Simulation summary

Crystal & Symmetry & Theory & Remark & Result & observed \\
\hline
In$_{2}$GaSb$_{3}$ & Cc & DFT-PBE & - & wavenumber of the lowest-lying optical phonon at the Brillouin zone centre (negative if imaginary) 32.57 cm⁻¹ & - \\
WMoSe$_{4}$ & P-3m1 & PBE+D3(BJ) & - & volume 19.7 Å3/atom & - \\
Mn$_{2}$PtNi$_{5}$ & P4/mmm & PET-OMat-S (machine-learned potential) & without LO-TO splitting & ω$_{max}$(Γ) 275 cm⁻¹ & - \\
L10 manganese aluminum & - & DFT-PBE & - & calculated density 5.130 g/cm3; mean nearest-neighbour distance 2.621 angstrom; lattice parameter a 2.742 angstrom; cell length c 3.526 angstrom; mean bond length between the Al site and its 12 nearest neighbours 2.661 angstrom & a = 2.77, c = 3.54 Å (τ, tetragonally distorted CsCl type); MnAl (τ (L1_0), P4/mmm): density 5.2 g/cm³ \\